{"formula": "baddeleyite-type HfO2", "case": "Ta_Hf–Sc_Hf complex, charge -1, spin 1/2, about C1 symmetry, nucleus: Hf with 7 O at 2.01 to 2.27 Å, 4.01 Å from the atom with the most spin", "xc": "PBEsol on HSE06 geometries", "Voronoi spin population of the atom [electrons]": 0.005}
{"formula": "3C-SiC", "sg": "F-43m", "case": "Va_Si–P_Si complex, 3C polytype, charge 0, spin 3/2, about Cs symmetry, nucleus: Si with 4 C at 1.83 to 1.92 Å, 4.91 Å from the atom with the most spin, mean of 2 alike", "xc": "DD-PBE0 on HSE06 geometries", "Voronoi spin population of the atom [electrons]": 0.009}